First-principles data

ωB97M-V/SMD//B3LYP-D4 gives the aqueous oxidation of the Si-Si bond of SiH(SiH3)2-SiH3 (a cluster model of silicon) by peracetic acid with HF (3 further explicit waters, etchant at 1 mol/L, its parts already together, one-step oxidation) (remark: this method missed its lab check; the change with temperature is unreliable) a Gibbs energy of activation at 80 °C taken as the largest increase from the reactants or any preceding minimum of 128.4 kJ mol⁻¹ and a log10(k_Eyring/s⁻¹) per bond at 80 °C with 1 mol/L pre-associated etchant of -6.1. ωB97M-V/SMD//B3LYP-D4 predicts that the aqueous cleavage of the Sn-O bond of Sn(OH)3-OSn(OH)3 (a cluster model of SnO2) by water (1 further explicit water, in pure water, hydrolysis) (remark: this method missed its lab check; the change with temperature is unreliable; the metal has fewer neighbors than in many solids, so may react far more easily than its film; the metal may hold too few waters; ωB97M-V's barriers on metals are below measured ones; forms with a further bridge, which can be much lower, were left out) has a Gibbs energy of activation at 80 °C taken as the largest increase from the reactants or any preceding minimum of 32.3 kJ mol⁻¹, a log10(k_Eyring/s⁻¹) per bond at 80 °C in pure water of 8.1, a Gibbs energy of activation at 160 °C taken as the largest increase from the reactants or any preceding minimum of 33.1 kJ mol⁻¹ and a log10(k_Eyring/s⁻¹) per bond at 160 °C in pure water of 9.0. ωB97M-V/SMD//B3LYP-D4 gives the scission of the Si–Si bond in the Si native oxide model cluster SiH(OSiH3)2-SiH3 by aqueous OH⁻ (3 further explicit waters, etchant at 1 mol/L, associative path) (remark: this method missed its lab check; the change with temperature is unreliable; rough, as its top isn't a saddle) a Gibbs energy of activation at 80 °C taken as the largest increase from the reactants or any preceding minimum of 51.9 kJ mol⁻¹ and a log10 of the pseudo-first-order Eyring rate constant per bond in s⁻¹ at 80 °C and 1 mol/L etchant of 5.2. ωB97M-V/SMD//B3LYP-D4 predicts that the Ge-Si oxidation reaction of GeH(GeH3)2-SiH3 (a molecular model of SiGe) with aqueous peroxyacetic acid (3 further explicit waters, etchant at 1 mol/L, one-step oxidation) (remark: this method missed its lab check; the change with temperature is unreliable; ωB97M-V's barriers for Ge and SiGe are far above those from measured etch rates) has a Gibbs energy of activation at 80 °C taken as the largest increase from the reactants or any preceding minimum of 121.2 kJ mol⁻¹ and a log10 of the pseudo-first-order Eyring rate constant per bond in s⁻¹ at 80 °C and 1 mol/L etchant of -5.1. ωB97M-V/SMD//B3LYP-D4 predicts that the aqueous cleavage of the Si-N bond of Si(CH3)2(NH2)-NHSiH3 (a cluster model of SiCN) by water (3 further explicit waters, in pure water, direct path with no adduct) (remark: this method missed its lab check; the change with temperature is unreliable; a lower path may exist; ωB97M-V's Si-N barriers are far below those from measured etch rates) has a Gibbs energy of activation at 80 °C taken as the largest increase from the reactants or any preceding minimum of 126.7 kJ mol⁻¹, a log10(k_Eyring/s⁻¹) per bond at 80 °C in pure water of -5.9, a Gibbs energy of activation at 160 °C taken as the largest increase from the reactants or any preceding minimum of 140.7 kJ mol⁻¹ and a log10(k_Eyring/s⁻¹) per bond at 160 °C in pure water of -4.0. ωB97M-V/SMD//B3LYP-D4 predicts that Si–O bond cleavage in Si(OH)3-OSiH3 (SiO2 cluster model) by HF2⁻ and NH4⁺ in aqueous solution (3 further explicit waters, etchant at 1 mol/L, its parts already together, associative path) (remark: this method missed its lab check; the change with temperature is unreliable) has a Gibbs energy of activation at 80 °C taken as the largest increase from the reactants or any preceding minimum of 61.4 kJ mol⁻¹ and a log10(k_Eyring/s⁻¹) per bond at 80 °C with 1 mol/L pre-associated etchant of 3.8. ωB97M-V/SMD//B3LYP-D4 gives the scission of the Si-N bond of Si(NH2)3-NHSiF3 (a Si3N4 model cluster) by OH⁻ in aqueous solution (3 further explicit waters, etchant at 1 mol/L, associative path) (remark: this method missed its lab check; the change with temperature is unreliable; ωB97M-V's Si-N barriers are far below those from measured etch rates) a Gibbs energy of activation at 80 °C taken as the largest increase from the reactants or any preceding minimum of 80.5 kJ mol⁻¹ and a log10 of the pseudo-first-order Eyring rate constant per bond in s⁻¹ at 80 °C and 1 mol/L etchant of 1.0. ωB97M-V/SMD//B3LYP-D4 predicts that the aqueous cleavage of the Si-O bond of SiF3-OB(OH)2 (a cluster model of borosilicate glass) by OH⁻ (3 further explicit waters, etchant at 1 mol/L, associative path) (remark: this method missed its lab check; the change with temperature is unreliable) has a Gibbs energy of activation at 80 °C taken as the largest increase from the reactants or any preceding minimum of 66.9 kJ mol⁻¹ and a log10 of the pseudo-first-order Eyring rate constant per bond in s⁻¹ at 80 °C and 1 mol/L etchant of 3.0. ωB97M-V/SMD//B3LYP-D4 predicts that the aqueous cleavage of the Ti-N bond of Ti(OH)3-NHTi(OH)3 (a cluster model of the oxidised surface of a nitride of Ti) by HF2⁻ with NH4⁺ (3 further explicit waters, etchant at 1 mol/L, its parts already together, a path on which the metal first binds the new group) (remark: this method missed its lab check; the change with temperature is unreliable; the metal has fewer neighbors than in many solids, so may react far more easily than its film; the metal may hold too few waters; ωB97M-V's barriers on metals are below measured ones; forms with a further bridge, which can be much lower, were left out) has a Gibbs energy of activation at 80 °C taken as the largest increase from the reactants or any preceding minimum of 28.0 kJ mol⁻¹ and a log10(k_Eyring/s⁻¹) per bond at 80 °C with 1 mol/L pre-associated etchant of 8.7. ωB97M-V/SMD//B3LYP-D4 gives aqueous-phase silicon–nitrogen bond hydrolysis assisted by HF in silicon nitride modeled as the Si(NH2)2F-NHSiH3 cluster (3 further explicit waters, etchant at 1 mol/L, associative path) (remark: this method missed its lab check; the change with temperature is unreliable; ωB97M-V's Si-N barriers are far below those from measured etch rates) a Gibbs energy of activation at 80 °C taken as the largest increase from the reactants or any preceding minimum of 39.7 kJ mol⁻¹ and a log10 of the pseudo-first-order Eyring rate constant per bond in s⁻¹ at 80 °C and 1 mol/L etchant of 7.0. ωB97M-V/SMD//B3LYP-D4 gives the Si–H bond-breaking reaction of SiGe with HF in aqueous media (cluster model: SiH(GeH3)2–H) (3 further explicit waters, etchant at 1 mol/L, associative path) (remark: this method missed its lab check; the change with temperature is unreliable) a Gibbs energy of activation at 80 °C taken as the largest increase from the reactants or any preceding minimum of 95.5 kJ mol⁻¹ and a log10 of the pseudo-first-order Eyring rate constant per bond in s⁻¹ at 80 °C and 1 mol/L etchant of -1.3. ωB97M-V/SMD//B3LYP-D4 gives the cleavage of the Si–N bond of the silicon nitride cluster model Si(NHSiH3)(NH2)2-NH2 by H3PO4 in aqueous solution (3 further explicit waters, etchant at 1 mol/L, associative path) (remark: this method missed its lab check; the change with temperature is unreliable; ωB97M-V's Si-N barriers are far below those from measured etch rates) a Gibbs energy of activation at 80 °C taken as the largest increase from the reactants or any preceding minimum of 38.1 kJ mol⁻¹, a log10 of the pseudo-first-order Eyring rate constant per bond in s⁻¹ at 80 °C and 1 mol/L etchant of 7.2, a Gibbs energy of activation at 160 °C taken as the largest increase from the reactants or any preceding minimum of 38.4 kJ mol⁻¹ and a log10 of the pseudo-first-order Eyring rate constant per bond in s⁻¹ at 160 °C and 1 mol/L etchant of 8.3. ωB97M-V/SMD//B3LYP-D4 gives the aqueous cleavage of the Si-O bond of SiF3-OSiH3 (a cluster model of SiO2) by HF with H3PO4 (3 further explicit waters, etchant at 1 mol/L, its parts already together, associative path) (remark: this method missed its lab check; the change with temperature is unreliable) a Gibbs energy of activation at 80 °C taken as the largest increase from the reactants or any preceding minimum of 47.5 kJ mol⁻¹, a log10(k_Eyring/s⁻¹) per bond at 80 °C with 1 mol/L pre-associated etchant of 5.8, a Gibbs energy of activation at 160 °C taken as the largest increase from the reactants or any preceding minimum of 62.3 kJ mol⁻¹ and a log10(k_Eyring/s⁻¹) per bond at 160 °C with 1 mol/L pre-associated etchant of 5.4. ωB97M-V/SMD//B3LYP-D4 gives the aqueous reaction between the F⁻ anion and SiF3-CH2SiH3 (a cluster analogue of SiC or SiCO) that breaks the Si–C linkage (3 further explicit waters, etchant at 1 mol/L, associative path) (remark: this method missed its lab check; the change with temperature is unreliable) a Gibbs energy of activation at 80 °C taken as the largest increase from the reactants or any preceding minimum of 124.4 kJ mol⁻¹ and a log10 of the pseudo-first-order Eyring rate constant per bond in s⁻¹ at 80 °C and 1 mol/L etchant of -5.5. ωB97M-V/SMD//B3LYP-D4 predicts that the Ge wet-etch step modeled by Ge-Ge cleavage of the Ge(GeH3)3-GeH3 cluster with HF in water (3 further explicit waters, etchant at 1 mol/L, direct path with no adduct) (remark: this method missed its lab check; the change with temperature is unreliable; ωB97M-V's barriers for Ge and SiGe are far above those from measured etch rates) has a Gibbs energy of activation at 80 °C taken as the largest increase from the reactants or any preceding minimum of 184.6 kJ mol⁻¹ and a log10 of the pseudo-first-order Eyring rate constant per bond in s⁻¹ at 80 °C and 1 mol/L etchant of -14.4. ωB97M-V/SMD//B3LYP-D4 gives the F⁻-promoted hydrolytic rupture of the silicon–silicon bond in a Si(SiH3)F2-SiH3 cluster representing silicon in aqueous medium (3 further explicit waters, etchant at 1 mol/L, associative path) (remark: this method missed its lab check; the change with temperature is unreliable) an effective activation Gibbs energy at 80 °C (maximum rise above the lowest preceding minimum, reactants and off-path minima included) of 71.3 kJ mol⁻¹ and a log10 of the pseudo-first-order Eyring rate constant per bond in s⁻¹ at 80 °C and 1 mol/L etchant of 2.3. ωB97M-V/SMD//B3LYP-D4 predicts that the aqueous cleavage of the Ga-O bond of [Ga(OH)3-OSi(OH)3]⁻ (a cluster model of a silicate of Ga) by HF with H3O⁺ (3 further explicit waters, etchant at 1 mol/L, its parts already together, a path on which the metal first binds the new group) (remark: this method missed its lab check; the change with temperature is unreliable; the metal has fewer neighbors than in many solids, so may react far more easily than its film; the metal may hold too few waters; ωB97M-V's barriers on metals are below measured ones; forms with a further bridge, which can be much lower, were left out) has a Gibbs energy of activation at 80 °C taken as the largest increase from the reactants or any preceding minimum of 28.1 kJ mol⁻¹ and a log10(k_Eyring/s⁻¹) per bond at 80 °C with 1 mol/L pre-associated etchant of 8.7. ωB97M-V/SMD//B3LYP-D4 predicts that the aqueous cleavage of the Si-O bond of Si((CH2)3NH2)(OH)2-OSiH3 (a cluster model of a low-k film or a silane's monolayer) by HF with H3O⁺ (3 further explicit waters, etchant at 1 mol/L, its parts already together, associative path) (remark: this method missed its lab check; the change with temperature is unreliable) has a Gibbs energy of activation at 80 °C taken as the largest increase from the reactants or any preceding minimum of 44.9 kJ mol⁻¹ and a log10(k_Eyring/s⁻¹) per bond at 80 °C with 1 mol/L pre-associated etchant of 6.2. ωB97M-V/SMD//B3LYP-D4 gives the aqueous cleavage of the Si-N bond of Si(NHSiH3)2(NH2)-NH2 (a cluster model of silicon nitride) by HF with H3O⁺ (3 further explicit waters, etchant at 1 mol/L, its parts already together, associative path) (remark: this method missed its lab check; the change with temperature is unreliable; rough, as its top isn't a saddle; ωB97M-V's Si-N barriers are far below those from measured etch rates) a Gibbs energy of activation at 80 °C taken as the largest increase from the reactants or any preceding minimum of 35.8 kJ mol⁻¹ and a log10(k_Eyring/s⁻¹) per bond at 80 °C with 1 mol/L pre-associated etchant of 7.6. ωB97M-V/SMD//B3LYP-D4 gives H3PO4 attack on a Si(OH)3-NHSi(CH3)3 cluster representing SiCN with Si–N bond rupture in aqueous medium (3 further explicit waters, etchant at 1 mol/L, associative path) (remark: this method missed its lab check; the change with temperature is unreliable; ωB97M-V's Si-N barriers are far below those from measured etch rates) a Gibbs energy of activation at 80 °C taken as the largest increase from the reactants or any preceding minimum of 30.4 kJ mol⁻¹, a log10 of the pseudo-first-order Eyring rate constant per bond in s⁻¹ at 80 °C and 1 mol/L etchant of 8.4, a Gibbs energy of activation at 160 °C taken as the largest increase from the reactants or any preceding minimum of 48.6 kJ mol⁻¹ and a log10 of the pseudo-first-order Eyring rate constant per bond in s⁻¹ at 160 °C and 1 mol/L etchant of 7.1. ωB97M-V/SMD//B3LYP-D4 predicts that HCl attack on a Si(OSiH3)F2-OSiH3 cluster representing SiO2 with Si–O bond rupture in aqueous medium (3 further explicit waters, etchant at 1 mol/L, its parts already together, associative path) (remark: this method missed its lab check; the change with temperature is unreliable) has a Gibbs energy of activation at 80 °C taken as the largest increase from the reactants or any preceding minimum of 99.6 kJ mol⁻¹ and a log10(k_Eyring/s⁻¹) per bond at 80 °C with 1 mol/L pre-associated etchant of -1.9. ωB97M-V/SMD//B3LYP-D4 gives the aqueous cleavage of the Sn-O bond of Sn(CH3)(OH)2-OSn(OH)2CH3 (a cluster model of a tin-oxo resist) by HF2⁻ with NH4⁺ (3 further explicit waters, etchant at 1 mol/L, its parts already together, a path on which the metal first binds the new group) (remark: this method missed its lab check; the change with temperature is unreliable; the metal has fewer neighbors than in many solids, so may react far more easily than its film; the metal may hold too few waters; ωB97M-V's barriers on metals are below measured ones; forms with a further bridge, which can be much lower, were left out) a Gibbs energy of activation at 80 °C taken as the largest increase from the reactants or any preceding minimum of 40.3 kJ mol⁻¹ and a log10(k_Eyring/s⁻¹) per bond at 80 °C with 1 mol/L pre-associated etchant of 6.9. ωB97M-V/SMD//B3LYP-D4 gives the cleavage of the Si–N bond of the silicon nitride cluster model Si(OH)3-NHSiH3 by NH3 in aqueous solution (3 further explicit waters, etchant at 1 mol/L, associative path) (remark: this method missed its lab check; the change with temperature is unreliable; ωB97M-V's Si-N barriers are far below those from measured etch rates) a Gibbs energy of activation at 80 °C taken as the largest increase from the reactants or any preceding minimum of 92.3 kJ mol⁻¹ and a log10 of the pseudo-first-order Eyring rate constant per bond in s⁻¹ at 80 °C and 1 mol/L etchant of -0.8. ωB97M-V/SMD//B3LYP-D4 predicts that the cleavage of the Si–N bond of the silicon nitride cluster model Si(NHSiH3)2(OH)-NHSiH3 by HCl in aqueous solution (3 further explicit waters, etchant at 1 mol/L, its parts already together, associative path) (remark: this method missed its lab check; the change with temperature is unreliable; ωB97M-V's Si-N barriers are far below those from measured etch rates) has a Gibbs energy of activation at 80 °C taken as the largest increase from the reactants or any preceding minimum of 51.4 kJ mol⁻¹ and a log10(k_Eyring/s⁻¹) per bond at 80 °C with 1 mol/L pre-associated etchant of 5.3. ωB97M-V/SMD//B3LYP-D4 gives water-induced Si-C bond scission in the Si(OH)3-CH2CH2SiH3 cluster model of SiC or SiCO in aqueous solution (3 further explicit waters, in pure water, direct path with no adduct) (remark: this method missed its lab check; the change with temperature is unreliable) a Gibbs energy of activation at 80 °C taken as the largest increase from the reactants or any preceding minimum of 210.8 kJ mol⁻¹, a log10(k_Eyring/s⁻¹) per bond at 80 °C in pure water of -18.3, a Gibbs energy of activation at 160 °C taken as the largest increase from the reactants or any preceding minimum of 225.8 kJ mol⁻¹ and a log10(k_Eyring/s⁻¹) per bond at 160 °C in pure water of -14.3. ωB97M-V/SMD//B3LYP-D4 predicts that aqueous-phase silicon–nitrogen bond hydrolysis assisted by HF in silicon nitride modeled as the Si(NH2)3-N(SiH3)2 cluster (3 further explicit waters, etchant at 1 mol/L, associative path) (remark: this method missed its lab check; the change with temperature is unreliable; probably overstates the barrier, as another protonated group would leave first; ωB97M-V's Si-N barriers are far below those from measured etch rates) has a Gibbs energy of activation at 80 °C taken as the largest increase from the reactants or any preceding minimum of 94.3 kJ mol⁻¹ and a log10 of the pseudo-first-order Eyring rate constant per bond in s⁻¹ at 80 °C and 1 mol/L etchant of -1.1. ωB97M-V/SMD//B3LYP-D4 gives the aqueous cleavage of the Si-Cl bond of Si(OSiH3)2(OH)-Cl (a cluster model of SiO2 with leftover Cl) by HF (3 further explicit waters, etchant at 1 mol/L, associative path) (remark: this method missed its lab check; the change with temperature is unreliable) a Gibbs energy of activation at 80 °C taken as the largest increase from the reactants or any preceding minimum of 56.0 kJ mol⁻¹ and a log10 of the pseudo-first-order Eyring rate constant per bond in s⁻¹ at 80 °C and 1 mol/L etchant of 4.6. ωB97M-V/SMD//B3LYP-D4 gives aq. H2O2 oxidation of Ge(SiH3)(OH)2-SiH3 (Ge-Si bond, SiGe cluster model) (6 further explicit waters, etchant at 1 mol/L, multistep oxidation) (remark: this method missed its lab check; the change with temperature is unreliable; ωB97M-V's barriers for Ge and SiGe are far above those from measured etch rates) a Gibbs energy of activation at 80 °C taken as the largest increase from the reactants or any preceding minimum of 94.0 kJ mol⁻¹ and a log10 of the pseudo-first-order Eyring rate constant per bond in s⁻¹ at 80 °C and 1 mol/L etchant of -1.0. ωB97M-V/SMD//B3LYP-D4 predicts that Mo-O bond breaking by Cl⁻(aq) in MoO3 modeled as a MoO2(OH)-OMoO2OH cluster (3 further explicit waters, etchant at 1 mol/L, a path on which the metal first binds the new group) (remark: this method missed its lab check; the change with temperature is unreliable; the metal has fewer neighbors than in many solids, so may react far more easily than its film; the metal may hold too few waters; ωB97M-V's barriers on metals are below measured ones; forms with a further bridge, which can be much lower, were left out) has a Gibbs energy of activation at 80 °C taken as the largest increase from the reactants or any preceding minimum of 38.5 kJ mol⁻¹ and a log10 of the pseudo-first-order Eyring rate constant per bond in s⁻¹ at 80 °C and 1 mol/L etchant of 7.2. ωB97M-V/SMD//B3LYP-D4 gives the aqueous cleavage of the Si-O bond of Si(OSiH3)2(OH)-OSiH3 (a cluster model of SiO2) by HF with acetic acid (3 further explicit waters, etchant at 1 mol/L, its parts already together, associative path) (remark: this method missed its lab check; the change with temperature is unreliable) a Gibbs energy of activation at 80 °C taken as the largest increase from the reactants or any preceding minimum of 62.6 kJ mol⁻¹ and a log10(k_Eyring/s⁻¹) per bond at 80 °C with 1 mol/L pre-associated etchant of 3.6. ωB97M-V/SMD//B3LYP-D4 gives the aqueous cleavage of the Si-Si bond of Si(SiH3)2F-SiH3 (a cluster model of silicon) by HF (3 further explicit waters, etchant at 1 mol/L, associative path) (remark: this method missed its lab check; the change with temperature is unreliable; the vibrations don't confirm a saddle) a Gibbs energy of activation at 80 °C taken as the largest increase from the reactants or any preceding minimum of 98.5 kJ mol⁻¹ and a log10 of the pseudo-first-order Eyring rate constant per bond in s⁻¹ at 80 °C and 1 mol/L etchant of -1.7. ωB97M-V/SMD//B3LYP-D4 gives the Ge wet-etch step modeled by Ge-Ge cleavage of the GeH2(GeH3)-GeH3 cluster with HCl in water (3 further explicit waters, etchant at 1 mol/L, its parts already together, direct path with no adduct) (remark: this method missed its lab check; the change with temperature is unreliable; ωB97M-V's barriers for Ge and SiGe are far above those from measured etch rates) a Gibbs energy of activation at 80 °C taken as the largest increase from the reactants or any preceding minimum of 149.8 kJ mol⁻¹ and a log10(k_Eyring/s⁻¹) per bond at 80 °C with 1 mol/L pre-associated etchant of -9.3.